* superlattice of alternating (111) layers of perovskite SrZrO<sub>3</sub> and BaZrO<sub>3</sub>, alternating 3 and 1 cation planes, zero stress: DFT-LDA (remark: not checked against measurements) energy relative to 0.75 perovskite SrZrO3 + 0.25 perovskite BaZrO3 39.6 meV per formula unit